First-principles data

(001)-oriented Fe4 Ni2 Sb7 Sc2 V5 surface [I-4m2] by GGA-PBEsol → γ_surf 0.81 J/m^2
Ge2 N4 Zr1 [R-3m] by r²SCAN → V/N 12.9 Å³ per atom
MgW2CoP4 [R-3m] by r2SCAN+rVV10 → total magnetic moment per atom 0.00 μ_B/atom
O5 Sn3 Te1 [P21] by r2SCAN+rVV10 → density 6.44 g/cm³, signed distance to the hull of all other phases (positive above) 34 meV atom⁻¹, total DOS at the Fermi energy 0.03 per eV per atom
Al1 In1 O3 [C2/m] by r2SCAN+rVV10 → heat of formation -2.59 eV atom⁻¹
Mn(SCN)2 [C2/m] by r2SCAN+rVV10 → net magnetic moment per magnetic atom with unconstrained spin directions 0.00 μ_B
Al1 Cu15 Fe3 N1 O38 Sc16 Ti1 [Cm] by r2SCAN+U → theoretical VBM–CBM gap 1.45 eV
Ba1 Ir1 O6 Ra2 [C2/m] by HSE → theoretical VBM–CBM gap 1.96 eV
Al1 F7 Pb1 [P-1] by r²SCAN → total magnetic moment per atom 0.00 μ_B/atom
B3 N8 P3 [Cc] by HSE → theoretical minimum direct energy gap 5.09 eV, density 3.44 g/cm³, signed distance to the hull of all other phases (positive above) 60 meV atom⁻¹
Ag2 Cd1 S4 Si1 [I-42m] by r2SCAN+rVV10 → compression modulus 68 GPa
Cd1 Mo1 Te2 [R-3c] by r2SCAN+rVV10 → total magnetic moment per atom 0.00 μ_B/atom
Ga4 S1 Se3 [P3m1] by r2SCAN+rVV10 → heat of formation -0.69 eV atom⁻¹
(211)-oriented chalcopyrite silver selenogallate surface by r²SCAN → γ_surf 0.45 J/m^2
B2 Be2 O5 [C2] by r²SCAN → V/N 6.9 Å³ per atom
barium disulfide [I4/mcm] by HSEsol → total magnetic moment per atom 0.00 μ_B/atom